Simulation summary

Task: estimate the PBEsol result for tetragonal strontium hafnate (100) (11.6-Å-thick slab).
Answer: ionization potential 6.01 eV

Task: estimate the HSE06@PBE result for Sn₂Ge₂SeTe₃ (010) (space group Cm, No. 8) (8.6-Å-thick slab).
Answer: ionization potential 4.83 eV

Task: estimate the PBE result for the (110) surface of chalcopyrite CuGaSe2 (space group I-42d) (7.8 Å film).
Answer: ionization potential 5.00 eV

Task: estimate the r2SCAN+rVV10 result for InGaAlAs₃ (112̄0) (space group P3m1, No. 156) (4.1-Å-thick slab).
Answer: ionization potential 5.56 eV

Q: What does HSE06@PBE give for the neutral Te vacancy (V_Te) (next to 3 Sb) in a sheet of Bi₂Sb₂Se₃Te₃ (20-atom simulation cell) (remark: doubtful)?
A: The ionization potential is 4.86 eV.

Q: What does PBE give for TiWO₅ (100) (space group Pmn2₁, No. 31) (3.8-Å-thick slab)?
A: The ionization potential is 6.95 eV.

Task: estimate the optB88-vdW result for a thin film exposing the (001) face of barium chloride (BaCl₂) (thickness ≈ 9 Å, I substituted for the outermost Cl).
Answer: ionization potential 6.62 eV

Task: estimate the HSEsol result for Al₂AsSb (100) (space group P4̄m2, No. 115) (14.8-Å-thick slab).
Answer: ionization potential 5.38 eV

Q: What does r2SCAN give for the (001) surface plane of hafnium germanate (HfGeO₄) (space group I4₁/a, No. 88) (10.5-Å-thick slab)?
A: The ionization potential is 7.91 eV.

Task: estimate the HSE06 result for the (100) surface plane of manganese selenite (MnSeO₃) (space group Pnma, No. 62) (6.0-Å-thick slab) (remark: not the ground state).
Answer: ionization potential 6.93 eV

Q: What does r2SCAN+D3(BJ) give for MgHgSe₂ (112̄0) (space group R3m, No. 160) (4.3-Å-thick slab)?
A: The ionization potential is 6.13 eV.

Q: What does r2SCAN give for BiCuSeO (100) (space group P4/nmm, No. 129) (9.7-Å-thick slab)?
A: The ionization potential is 4.25 eV.

Q: What does PBE+D3(BJ) give for a sheet of WSSe (space group Imm2) (2 layers)?
A: The ionization potential is 5.05 eV.

Q: What does r2SCAN give for a thin film exposing the (001) face of sodium chloride (NaCl) (thickness ≈ 14 Å, K substituted for the outermost Na)?
A: The ionization potential is 5.84 eV.

Q: What does PBEsol give for the (11-20) surface of delafossite AgAlO2 (space group R-3m) (4.3 Å film)?
A: The ionization potential is 5.22 eV.

As measured, SiO2 (amorphous) has an ionisation energy of 9.4 eV.
Task: estimate the PBEsol result for the (001) surface plane of stishovite (silica) (6.7-Å-thick slab).
Answer: ionization potential 6.79 eV

Task: estimate the HSE06 result for a sheet of Bi4S3Te3 (space group C2/m) (1 layer).
Answer: ionization potential 5.86 eV

Q: What does PBE0@PBE give for a two-dimensional (2D) nanosheet of InAlSeTe (space group P3m1, No. 156) (layer number N = 1) (remark: doubtful)?
A: The ionization potential is 6.90 eV.

Q: What does PBEsol give for a sheet of Pt4Se3STe4 (remark: doubtful)?
A: The ionization potential is 5.76 eV.

As measured, the (110) surface of InSb (F-43m) has an ionisation energy of 4.77 eV (single crystal, (110) face, 300 K, p-type, 5e14 cm-3, photoelectric emission).
Q: What does PBE give for the (110) surface of zinc-blende InSb (space group F-43m) (7.0 Å film)?
A: The ionization potential is 4.59 eV.

Task: estimate the LDA result for a two-dimensional (2D) nanosheet of Bi₃SbSeTe₅ (space group Cm, No. 8) (layer number N = 1) (remark: doubtful).
Answer: ionization potential 5.60 eV

Task: estimate the WC result for a two-dimensional (2D) nanosheet of PbBrI (space group P3m1, No. 156) (4L) (remark: doubtful).
Answer: ionization potential 6.60 eV

Task: estimate the PBE result for Ca₃BN₃ (110) (space group P4/mmm, No. 123) (12.5-Å-thick slab).
Answer: ionization potential 2.27 eV

Task: estimate the PBE result for the (11-20) surface of GaAlP2 (space group P3m1) (3.8 Å film).
Answer: ionization potential 5.89 eV

Task: estimate the HSE06@PBE result for a two-dimensional (2D) nanosheet of Ga₂TeSe (space group R3m, No. 160) (4L) (remark: doubtful).
Answer: ionization potential 4.60 eV

Task: estimate the r2SCAN result for the neutral O vacancy (V_O) (site 4 of 4) in a sheet of W₄S₃O₅ (36-atom simulation cell) (remark: doubtful).
Answer: ionization potential 5.30 eV

Q: What does PBEsol give for thortveitite-type cadmium pyroarsenate (110) (10.9-Å-thick slab)?
A: The ionization potential is 7.30 eV.

Task: estimate the rVV10 result for a two-dimensional (2D) nanosheet of TiFeI₆ (space group R3, No. 146) (layer number N = 1).
Answer: ionization potential 5.34 eV

When GaTe (C2/m) is measured, the ionisation energy is 4.95 eV.
Task: estimate the PBEsol+D3 result for a sheet of epsilon-GaTe (space group P-6m2) (3 layers).
Answer: ionization potential 4.63 eV

Measurements on GaP (F-43m) find an ionisation energy of 6.01 eV.
Task: estimate the r2SCAN result for wurtzite gallium phosphide (101̄0) (6.6-Å-thick slab).
Answer: ionization potential 5.54 eV

Q: What does PBE give for Ga₂AlPAs₂ (112̄0) (space group P3m1, No. 156) (4.0-Å-thick slab)?
A: The ionization potential is 5.48 eV.

Task: estimate the revPBE result for a two-dimensional (2D) nanosheet of tin monosulfide (SnS).
Answer: ionization potential 4.59 eV